Calculated properties

Sc4Hf3TiN8 in R-3m by r2SCAN (remark: metallic, and in good metals electrons carry most of the heat) => bulk-to-shear modulus ratio 1.31, P-wave velocity V$_P$ 7.79 km s⁻¹, shear-wave speed c$_s$ 4.79 km s⁻¹, v$_m$ 5.29 km s⁻¹, Debye temperature T$_D$ 703 K, lower limit of lattice thermal conductivity 1.9 W/mK
C$_{18}$H$_{10}$ClN$_3$O$_3$ in P$\bar{1}$ by r2SCAN+rVV10 shifted to the HSE06 gap => direct absorption edge (α = 1 μm⁻¹) 3.68 eV, computed absorption edge offset above E$_g$ 0.05 eV, direct absorption edge (α = 10 μm⁻¹) 4.75 eV, direct-transition absorption coefficient α(589 nm) 0.00 per μm, ideal PCE at 0.5 μm absorber thickness (direct transitions only) 0.6 %
BaSr$_2$F$_7$ in C2/m by r2SCAN => average QTAIM charge of Ba 1.71 e, average QTAIM charge of Sr 1.74 e, average QTAIM charge of F -0.74 e
CaYAgSe3 in P21/m by r2SCAN+rVV10 => electric field gradient (EFG) V$_{zz}$ at silver nuclei 4.23 ×10²¹ V/m², quadrupole asymmetry parameter for silver 0.12, electric field gradient (EFG) V$_{zz}$ at calcium nuclei -1.25 ×10²¹ V/m², quadrupole asymmetry parameter for calcium 0.48, unsigned quadrupole coupling constant (QCC) of Ca 1.23 MHz, max. NQR freq. (Ca) 0.257 MHz